Computed values

## ruthenium in P63/mmc, hexagonal, (0001) cleavage through a layer of substitutional Nb on Ru sites, niobium sheet concentration 3.95/nm², equivalent to 1 in every 4 primitive planar cells, neutral supercell, split at an interlayer distance of 2.13 Å and then relaxed, Nb on the exposed face
r²SCAN results
Bader charge of Nb: 1.16 e
shortest Nb-Ru distance: 2.67 Å
height of Nb above the outermost host atom: 0.09 Å

## AlSc in Pm-3m, cubic, niobium diffusing by the vacancy mechanism, substitutional on the Al site, paired with V_Al
r²SCAN results
Bader charge of Nb (in the lowest state): -0.98 e
magnetic moment of Nb (in the lowest state): 0 μB
relaxation volume (in the lowest state): 3.3 Å³
shortest Nb-Sc distance (in the lowest state): 2.92 Å
shortest Nb-Al distance (in the lowest state): 3.24 Å

## bare W(110), Nb atom (in Cl2Nb; bonded to 2 Cl, and to 4 W of the surface) of reacted NbCl5 (split into Cl2Nb (on W) and 3 × Cl (on W)), coverage 0.88 per nm²
r2SCAN on r2SCAN+rVV10 geometries results
remark: other products may be lower
Bader charge of Nb (ground state): 1.02 e
Bader charge of Nb (with the core hole, counting its charge): 0.57 e
adsorbate's gain of Bader electrons with the core hole (which overstates the charge transfer): 1.37